DFT results

| compound | system | functional | remark | isotropic HFCC of ²⁹Si [MHz] | ²⁹Si anisotropic hyperfine parameter b (with A∥ = a + 2b) [MHz] |
|---|---|---|---|---|---|
| Si | Sn-Si pair (Sn_Si–Siᵢ), charge +1, spin 1/2, about Cs symmetry, nucleus: Si with 4 Si at 2.35 to 2.44 Å and 1 Sn at 2.68 Å, 2.43 Å from the atom with the most spin, mean of 2 alike | r2SCAN on HSE06 geometries | this charge is never the stable one; the isotropic part lacks core polarization | -39.8 | -2.95 |